Simulation summary

Calculations on BiSnSbO6 (P-31c) with r2SCAN meta-GGA yield a Bi 6s PDOS per atom integrated over occupied states of 1.8, a Bi 6s-band center vs. VBM (occupied states) of -8.36 eV, a Bi 6p PDOS per atom integrated over occupied states of 1.2, a Bi 6p-band center vs. VBM (occupied states) of -4.13 eV, a Sn 5s PDOS per atom integrated over occupied states of 0.6 and a Sn 5s-band center vs. VBM (occupied states) of -6.90 eV.
Calculations on CuVS2 (P63/mmc) with r2SCAN meta-GGA yield an EFG tensor eigenvalue Vzz for Cu of -9.38 ×10²¹ V/m², a quadrupole asymmetry parameter for copper of 0.01, a magnitude of the Cu quadrupole coupling constant of 49.9 MHz, a highest nuclear quadrupole resonance frequency of copper of 25.0 MHz, an EFG tensor eigenvalue Vzz for V of -3.74 ×10²¹ V/m² and a quadrupole asymmetry parameter for vanadium of 0.77.
With r2SCAN+rVV10, we obtain for HTeSe2 (C2/m) a reflectivity for light of wavelength 450 nm of 66 %, a reflectivity for light of wavelength 550 nm of 66 %, a reflectivity for light of wavelength 633 nm of 65 % and a reflectivity for light of wavelength 650 nm of 64 %.
With r2SCAN meta-GGA, we obtain for Mn3NiIr4 (Pmmm) a reflectivity for light of wavelength 450 nm of 67 %, a reflectivity for light of wavelength 550 nm of 64 %, a reflectivity for light of wavelength 633 nm of 62 % and a reflectivity for light of wavelength 650 nm of 62 %.